formula; symmetry; case; functional; remark; result
an isolated pair of neutral Sr and Zr atoms; -; lowest electronic state found, classical scattering by the repulsive part of the potential, by centre-of-mass energy; scalar-relativistic r2SCAN; not checked against measurements; "diffusion cross section at 100 eV 5.02 Å²; diffusion cross section at 300 eV 3.12 Å²; diffusion cross section at 1000 eV 1.64 Å²; diffusion cross section at 3000 eV 0.849 Å²"
SiI3CH2CHCH2 adsorbed on Ni/Si-terminated NiSi(111); -; -; detailed balance with unit sticking on r2SCAN+rVV10//rev-vdW-DF2; the same calculation in rev-vdW-DF2 missed its lab check on binding energies; "log10 of the rate constant for desorption in s⁻¹ at 200 °C -2.1; log10 of the rate constant for desorption in s⁻¹ at 300 °C 1.8; log10 of the rate constant for desorption in s⁻¹ at 400 °C 4.5"
GaN(10-10), with one NH2 on each top Ga and one H on each top N; -; reaction N-H* + GaMe3 → N-GaMe2* + CH4 (first ligand exchange), 0.99 nm² cell; HSE06-D3(BJ)//r2SCAN+rVV10; not checked against measurements; "adsorption energy before reaction (negative if bound) -1.21 eV; E_rxn (separated products vs. separated reactants) -1.40 eV; ΔE_rxn from the separated reactants to the separated products, at the most favourable site found -1.85 eV; energy change from separated reactants to products still adsorbed on the surface -1.62 eV; desorption energy E_des (gaseous product) 0.22 eV"
shorted FeCAP made of (001)-oriented Pca21 ZrO₂ and (111)-oriented, nitrogen-terminated TaN electrodes; -; 8 cation planes thick, rock-salt TaN strained to fit the film, abrupt single-domain model, polarization counted from cubic fluorite, polarity named as it started, planes counted from the interface that the polarization points away from; r2SCAN+rVV10; "not checked against measurements; the film didn't stay uniform, so its phase and any polarization are only the starting ones; an electrode reconstructed"; "mean Bader charge per cation in cation plane 1 2.64 e; mean Bader charge per cation in cation plane 2 2.67 e; mean Bader charge per cation in cation plane 3 2.68 e; mean Bader charge per cation in cation plane 4 2.68 e; mean Bader charge per cation in cation plane 5 2.68 e; mean Bader charge per cation in cation plane 6 2.68 e"
the transition state of the gas-phase reaction TiCl4 + Si(CH3)(OSiH3)3 → Ti(CH3)Cl3 + SiCl(OSiH3)3; -; "singlet path; second reactant: a molecular model of a methyl; surface modeled: a low-k organosilicate"; ωB97X-D3(BJ); another of the model's groups binds in the highest saddle, which may lie too low; "length of the breaking Ti–Cl bond 2.69 angstrom; order of the breaking titanium-chlorine bond from Mayer analysis 0.39; length of the breaking Si–C bond 2.13 angstrom; order of the breaking silicon-carbon bond from Mayer analysis 0.66; Ti-C distance (forming bond) 2.28 angstrom; BO_Mayer(Ti–C) of the forming bond 0.62"
dissociation of adsorbed RuCl₂(CO)₃ into adsorbed RuCl(CO)₃ and adsorbed Cl on the Ru/Si-terminated (110) surface of CsCl-type RuSi; -; -; optB88-vdW//rev-vdW-DF2; this method puts whole depositions too far uphill; reaction energy for separately adsorbed reactants and products -0.14 eV
bare Mo(110); -; "reaction InMe3 → InMe2* + Me* (InMe3 = trimethylindium) at a full inhibitor layer of butanethiol (bound by BuSH → C4H9S* + ½ H2; 5.9 per nm²), less one molecule per cell,, 1.54 nm² cell, gas at 10 Pa"; transition-state theory on rev-vdW-DF2//r2SCAN+rVV10; "not checked against measurements; from a constrained structure, not a true saddle; other bonds change too; the inhibitors move aside, over an unknown barrier; the top may be a constrained point on the way into the layer; with estimated vibrations"; "log10 of net reaction events per site per second at 150 °C, disregarding competing reactions -5.8; log10 of net reaction events per site per second at 250 °C, disregarding competing reactions -5.0; log10 of net reaction events per site per second at 350 °C, disregarding competing reactions -4.4"
indium and tantalum co-doped Hf₀.₅Zr₀.₅O₂, monoclinic P21/c polymorph, 12.5% and 12.5% of cation sites respectively; -; σ = 0, single SQS configuration, Hf₁₂Zr₁₂In₄Ta₄O₆₄; r2SCAN; not checked against measurements; energy above the polar orthorhombic phase (Pca2_1) -43.5 meV per formula unit
aqueous [VOF5]³⁻; -; octahedral, doublet; ωB97M-V/SMD//B3LYP-D4 with no outer waters; -; "HOMO eigenvalue -8.397 eV; E(LUMO) (may correspond to a diffuse state) 1.174 eV; continuum-model energy of solvation -1937.4 kJ/mol; magnitude of the dipole moment with the center of mass as origin 0.85 D"
amorphous phase of In-Ga-Zn-O with 1:3:2 cation stoichiometry; -; "12 O atoms (those within 4 Å of the defect) at interstitial H (charge -1; as H on metal; nearest metals Ga at 1.6 Å, Zn at 2.0 Å, Ga at 2.6 Å, Ga at 2.9 Å and Ga at 3.0 Å)"; r2SCAN; "not checked against measurements; a learned potential made the glass; usually not the lowest form at this charge; without the cell's charged background, about 0.2 eV higher per unit of positive charge"; mean initial-state ΔEB(O 1s) relative to the same atoms with no defect -0.10 eV
single gas-phase pair of neutral Lu and W atoms; -; lowest-energy state found, ratio of the interatomic potential to the unscreened nuclear repulsion; scalar-relativistic r2SCAN; not checked against measurements; "screening function at an interatomic distance of 0.9 Å 0.00515; screening function at an interatomic distance of 1 Å 0.00337"
gaseous Al(vinyl)3; -; -; PBE0-D3(BJ); -; "Al-L bond length (L bound through C) 1.943 angstrom; q(Al) of the central atom, IAO 1.05 e; net Bader charge on the Al center 2.31 e"
Si(110) surface with each topmost Si atom capped by one hydrogen atom; -; "reaction PH2(tBu) → PH(tBu)* + H* (opening one of the surface's Si-Si bonds; PH2(tBu) = (tert-butyl)phosphine), in-plane cell area 1.25 nm², pressure of the gas 10 Pa"; transition-state theory on rev-vdW-DF2//r2SCAN+rVV10; this method missed its lab check on sticking probabilities; "Arrhenius activation energy for reaction from the adsorbed state (250 °C) 1.49 eV; log k (base 10, k in s⁻¹) for the surface reaction from the adsorbed state at 250 °C -2.6; log10(k_rev/s⁻¹) at 250 °C 2.3; log10 of the forward rate per site in s⁻¹ at 250 °C, ignoring the reverse reaction -12.2"
gas-phase reaction Co(CO)2(NO)(N2) → Co(CO)(NO)(N2) + CO; -; -; ωB97M(2)//PBE0-D3(BJ); "this method missed its lab check; the functionals disagree widely; far from the other functionals"; bond strength as the dissociation enthalpy at T = 298 K 211.5 kJ/mol
AlH3(N(CH3)3) adsorbed on Al-terminated θ-CuAl2(001) precovered with 8.2 Cl per nm²; -; 1.46 nm² cell; RPBE//rev-vdW-DF2; "the same calculation in rev-vdW-DF2 missed its lab check on clean surfaces; the surface itself rearranges; it binds differently on the clean surface"; ΔE_ads relative to the clean surface (positive = weaker adsorption) 0.41 eV
CH₂FCH₂ + H⁺ + 2e⁻ channel in the electron ionization of gas-phase C₂H₅F; -; parent molecule: fluoroethane; r2SCAN-D4//ωB97X-D3(BJ); -; thermochemical onset at 0 K 17.73 eV
SiGe (F-43m) with Tl on 3.12% of the Si sites (7.3×10²⁰ cm⁻³); -; ordered alloy, periodic array of neutral dopants, at the undoped r2SCAN lattice, site symmetry -43m; r2SCAN; not checked against measurements; "mean Tl nearest-neighbour bond length 2.577 angstrom; magnitude of the Tl off-centring from the lattice site 0.00 angstrom; average first-shell distance around the replaced atom in the undoped lattice 2.402 angstrom"
AlOs; Pm3̄m; B interstitial, in equilibrium with B₂H₆ and H₂ at 1 bar each, compound phases excluded; r2SCAN+rVV10 on rescaled r2SCAN geometries; "not checked against measurements; beyond the dilute limit, so only a formal value"; "log₁₀ ceq (dissolved B atoms per host atom, T = 400 °C) -1.6; log₁₀ ceq (dissolved B atoms per host atom, T = 800 °C) 1.0"
elementary step hfac* + HCOOH* → H(hfac)* + HCOO* over Ir(211); -; Hhfac: hexafluoroacetylacetone (enol), hfac: hexafluoroacetylacetonate; r2SCAN+rVV10//rev-vdW-DF2; the same calculation in rev-vdW-DF2 missed its lab check; barrier height from the separately adsorbed reactants 0.40 eV
gas-phase dissociative electron attachment e⁻ + Te(NMe2)(OH) → Te(OH) + NMe2⁻; -; -; PBE0-D3(BJ)//ωB97X-D3(BJ); not checked against measurements; thermochemical onset at 0 K 1.50 eV
gas-phase reaction CH3CH(CH3)NC(CH3)NC(CH3)CH3 → CH3C(CH3)NC(CH3)NH + CH3CHCH2; -; -; RPBE//PBE0-D3(BJ); the same calculation in ωB97M-V missed its lab check on main-group barriers; activation enthalpy at 298 K (one step) 234.4 kJ/mol
gas-phase ion-pair formation e⁻ + B(vinyl)3 → B(vinyl)2⁺ + C2H3⁻ + e⁻; -; -; PBE0-D3(BJ)//ωB97X-D3(BJ); not checked against measurements; thermochemical onset at 0 K 10.26 eV
ZrHfO₄; Cmmm; Cu interstitial; r2SCAN with HSE06 band edges; "a lower state may be missing; such peaks were too low in GaN"; emission maximum assuming radiative electron capture by a center of charge +2 1.80 eV
gas-phase dissociative ionization e⁻ + Me2S2 → CH3SS + CH3⁺ + 2 e⁻; -; parent molecule: dimethyl disulfide; CCSD(T)//ωB97X-D3(BJ); not checked against measurements; thermochemical onset at 0 K 12.27 eV